Simulation summary

Q: What does r²SCAN+rVV10 with HSE06 band edges give for Mg-site Al (Al$_\text{Mg}$) in MgCdSe$_{2}$ (R3m) (in the growth environment that most promotes this defect)?
A: The E$_{form}$ at the VBM (q = +1) is -1.49 eV and the E$_{form}$ at the VBM (q = 0) is 0.79 eV.

Q: What does DFT (r2SCAN) give for the (1 0 1) Be$_{2}$SnSiAs$_{4}$ surface (I$\bar{4}$) (terminated by As over Be and As)?
A: The E$_{vac}$ − E$_{F}$ is 5.13 eV.

Task: estimate the hybrid DFT (HSE06) result for the (1 0 $\bar{1}$) C$_{8}$H$_{11}$NO$_{7}$ surface (P$\bar{1}$) (terminated by H$_{2}$O over H$_{2}$C$_{2}$O, from the bulk band edges).
Answer: IP 5.87 eV

Task: estimate the r²SCAN+rVV10 result for the (0001) 4Hc-tantalum(IV) selenide surface (terminated by Se over Ta).
Answer: surface energy averaged over both terminations 0.19 J m⁻², work of cleavage 24.1 meV/Å^2 and tensile surface stress averaged over both faces and all in-plane directions 0.0 N/m

Q: What does DFT (r2SCAN) give for the (1 0 0) Pd$_{5}$CdP surface (P4/mmm) (terminated by half a layer of Pd$_{2}$Cd over Pd$_{3}$P)?
A: The outward displacement of the outermost Pd atoms relative to the slab centre is -0.17 Å and the outward displacement of the outermost Cd atoms relative to the slab centre is -0.06 Å.

Q: What does DFT (r2SCAN) give for the (0 0 1) V$_{2}$Se surface (C2/m) (terminated by VSe over Se)?
A: The isotropic surface stress f (tensile positive) is -0.3 N/m.

Task: estimate the r²SCAN+rVV10 with HSE06 band edges result for In vacancy in BiInTeS2 (P21/m) (remark: further charges may be stable).
Answer: transition level ε(3+/1+) measured from the VBM 0.38 eV, transition level ε(3+/1+) measured down from the CBM 1.24 eV, transition level ε(1+/1-) measured from the VBM 0.64 eV, transition level ε(1+/1-) measured down from the CBM 0.97 eV, transition level ε(1-/3-) measured from the VBM 1.11 eV and transition level ε(1-/3-) measured down from the CBM 0.50 eV

Task: estimate the DFT (r2SCAN) result for the (0 1 0) Sc$_{3}$Sb$_{2}$Se surface (Immm) (terminated by Sc$_{3}$Sb$_{2}$Se over Sc$_{3}$Sb$_{2}$Se).
Answer: isotropic surface stress f (tensile positive) 1.4 N/m

Task: estimate the hybrid DFT (HSE06) result for the (0 1 1) Ba$_{4}$MgSi$_{2}$N$_{6}$ surface (Fddd) (terminated by Ba over Ba and N, from the bulk band edges).
Answer: CBM depth below vacuum -0.35 eV

Task: estimate the r²SCAN+rVV10 result for the (130) surface of BaBi2S4 (Cmcm) (ending in BaS over 2 S).
Answer: γ$_{surf}$ 0.45 J m⁻²

Q: What does hybrid DFT (HSE06) give for Ba-site La (La$_\text{Ba}$) in NaBa$_{4}$Sb$_{3}$O$_{12}$ (Im$\bar{3}$m) (remark: further charges may be stable)?
A: The transition level ε(1+/0) measured from the VBM is 3.58 eV and the transition level ε(1+/0) measured down from the CBM is 0.00 eV.

Q: What does r²SCAN+U give for a neutral vacancy on the O sublattice (V$_\text{O}$) in rocksalt nickelous oxide (oxygen chemical potential at its upper limit)?
A: The change in net magnetic moment is 0.0 Bohr magnetons.

Task: estimate the hybrid DFT (HSE06) result for the (111) surface of PbGe(PO4)2 (C2/c) (ending in 2 O over Pb, from the bulk band edges).
Answer: IP 8.94 eV

Q: What does hybrid DFT (HSE06) give for In-site Sn (Sn$_\text{In}$) in InGa$_{3}$O$_{6}$ (Cm) (remark: The perfect crystal gains by a distortion that a defect or a carrier set off in another calculation, so it is probably unstable at 0 K, and these numbers are for the undistorted form)?
A: The transition level ε(1+/0) measured from the VBM is 3.33 eV and the transition level ε(1+/0) measured down from the CBM is 0.02 eV.

Q: What does DFT (r2SCAN) give for the (0 0 1) stannite copper cadmium tin sulphide surface (I$\bar{4}$2m) (terminated by half a layer of Cu over 2 S, from the bulk band edges)?
A: The CBM depth below vacuum is 4.71 eV.

Q: What does hybrid DFT (HSE06) give for a random solid solution of MoTe$_{1.767}$S$_{0.233}$ (P6$_{3}$/mmc)?
A: The calculated SOC-corrected band gap is 1.25 eV, the calculated lowest direct bandgap is 1.46 eV and the calculated bowing constant of the band gap is 0.14 eV.

Task: estimate the hybrid DFT (HSE06) result for interstitial O in M-type LuTaO4 (C2/c).
Answer: transition level ε(2+/0) measured from the VBM 0.77 eV, transition level ε(2+/0) measured down from the CBM 4.95 eV, transition level ε(0/2-) measured from the VBM 2.90 eV and transition level ε(0/2-) measured down from the CBM 2.82 eV

Q: What does r²SCAN with HSE06 band edges give for Si vacancy in Cd3SiO5 (P4/nmm) (in the growth that favours it most) (remark: further charges may be stable)?
A: The E$_{form}$ at the VBM (q = +4) is 1.57 eV, the E$_{form}$ at the VBM (q = +3) is 1.72 eV, the E$_{form}$ at the VBM (q = +2) is 2.33 eV, the E$_{form}$ at the VBM (q = +1) is 3.84 eV, the E$_{form}$ at the VBM (q = 0) is 5.53 eV and the E$_{form}$ at the VBM (q = -1) is 7.92 eV.

Q: What does hybrid DFT (HSE06) give for interstitial H in Bi2O2Se (C2/c)?
A: The transition level ε(1+/0) measured from the VBM is 1.61 eV and the transition level ε(1+/0) measured down from the CBM is 0.00 eV.

Q: What does DFT (r2SCAN) give for perovskite gadolinium orthogallate?
A: The minimum gallium–oxygen bond distance d$_{min}$ is 1.98 Å and the minimum gadolinium–oxygen bond distance d$_{min}$ is 2.28 Å.

Q: What does hybrid DFT (HSE06) give for interstitial Na (Na$_\text{i}$) diffusion in monoclinic hafnium(IV) oxide (1+ charge state) (remark: this method missed its lab check)?
A: The hopping barrier within the ($\bar{1}$ 0 2) plane is 2.69 eV.

Task: estimate the r²SCAN+rVV10 result for a random solid solution of Cr$_{0.375}$Si$_{0.625}$Se$_{2}$ (P2$_{1}$/c).
Answer: ΔE$_{f}$ -0.42 eV/atom

Q: What does r²SCAN+rVV10 give for a small electron polaron in CuCdAlTe$_{3}$ (Cm) (remark: no self-trapped carrier was found)?
A: The trapping energy E$_{trap}$ is 0.00 eV.

Q: What does DFT (r2SCAN) give for a random solid solution of Ba$_{1.1}$Sr$_{1.9}$V$_{2}$O$_{8}$ (R$\bar{3}$m) (remark: The cell didn't keep the structure that is given, since the atoms of one kind of site moved 0.17 Å together, so its values are those of a distorted form)?
A: The energy of mixing is 8.0 meV per atom, the regular-solution interaction parameter is 0.149 eV per shared site, the mass density is 4.74 g/cm³ and the relative volume deviation from Vegard's law is 0.3 %.